Calculated properties

We ran HSE06 ΔSCF on r2SCAN+rVV10 geometries on a surface Hf atom (bonded to 6 O and H; 1.7 Å below the adsorbate-free surface's top heavy atom; one of 2 alike) beside intact adsorbed SiH2(NMe2)2 on monoclinic HfO2(-111) hydroxylated to 2.3 bridged and 2.3 terminal OH groups/nm² (coverage 0.76 × 10¹⁴ cm⁻²) (remark: its lab check passed, but had no case like this; a bond of the surface opens; less sure for a transition metal in a compound) and found that its Hf 4f7/2 BE shift from the substrate signal is -0.01 eV.